DFT results

Q: What does MACE-MPA-0 (machine-learned potential) give for Ba2Mo2NO5 (space group P4/mmm)?
A: The bulk modulus K is 128 GPa.

Q: What does r²SCAN+D3(BJ) give for Bi4S2TeSeCl4 (space group Cm)?
A: The calculated minimum direct band gap is 1.544 eV.

Q: What does DFT-r2SCAN give for V3Mo4 (space group I4/mmm) ((110) biaxial strain, ε = +1.5%)?
A: The a-axis length is 3.076 Å, the c-axis lattice parameter is 21.83 Å, the D_calc is 8.632 g/cm^3, the average nearest-neighbour interatomic distance is 2.643 Å, the shortest V nearest-neighbour distance is 2.635 Å and the longest V–neighbour distance in the first coordination sphere is 2.713 Å.

Task: estimate the DFT (LDA) result for MgTaIr2 (space group Fm-3m).
Answer: N(E) within ~0.2 eV of EF 0.906 states/eV per atom and mean magnitude of the group velocity on the Fermi surface 3.184 10⁵ m/s